Calculated properties

1. bare C54-TiSi2(001) versus amorphous SiO2 with 4.1 OH per nm², initial uptake of MoOF4 with no inhibitor, precursor at 10 Pa: transition-state theory on optB88-vdW//r²SCAN+rVV10 (no better than guessing on published processes) (remark: r2SCAN+rVV10 missed its lab check on sticking probabilities; first steps on ideal surfaces, not a film's selectivity; one patch of a glass that a learned potential made; the slab has a lower form; this approach missed its lab check on selectivity; uptake on TiSi2(001) may be too high) log10 of the uptake rate ratio, TiSi₂(001) versus SiO₂, 250 °C 0.1, log10 of the uptake rate ratio, TiSi₂(001) versus SiO₂, 400 °C 0.8, log10 of the uptake rate ratio, TiSi₂(001) versus SiO₂, 550 °C 1.5